First-principles data

Task: estimate the SevenNet-0 (machine-learned potential) result for AlNiP (P-6m2, #187).
Answer: lowest zone-center optical phonon frequency (negative if imaginary) -55.66 cm⁻¹

Task: estimate the PBEsol result for C2N3V2W3 (P-6m2, #187).
Answer: lowest zone-center optical phonon frequency (negative if imaginary) 88.65 cm⁻¹, phonon-limited in-plane resistivity ρab at 300 K 43.73 micro-ohm cm, electron-phonon coupling strength λ 0.375 and electron MFP at 300 K 6.661 nm

Task: estimate the r²SCAN result for ScIrCoAl (F-43m).
Answer: lowest zone-center optical phonon frequency (negative if imaginary) 199.9 cm⁻¹

Q: What does PBEsol give for Br6Rb2Ru (Fm-3m, #225)?
A: The lowest zone-center optical phonon frequency (negative if imaginary) is 27.50 cm⁻¹.